Computed values

L10 FePd [#123] by PBEsol -> volume 13 Å³/atom